Simulation summary

triclinic In4Sr2O7N (P1, No. 1) (two widely spaced dopants) was studied in HSE06 (remark: doubtful: the cell isn't fully relaxed), where its computed largest Eg near the Fermi energy equals 2.018 eV, its computed HOMO-LUMO energy gap ΔEHL equals 2.018 eV, its net spin magnetic moment per cell equals 2 μB, its max. atomic spin moment ms equals 0.757 μB and its binding energy Eb of the defect pair (negative for attraction) equals 0.026 eV. Within r2SCAN, the (100) surface of LaPdSb2 (P4/nmm) (6.7 Å film) is found to have a vacuum work function of 3.9 eV. tetragonal Mg4SrGe3 (P4/mmm, No. 123) was studied in vdW-DF-cx, where its mean density of states in a window of roughly ±0.4 eV centred on EF equals 0.173 states/eV per atom. Within r2SCAN, rhombohedral Ge2Si3C2 (R3m, No. 160) is found to have a lattice parameter along the a axis of 3.447 Å and a c lattice constant of 61.21 Å.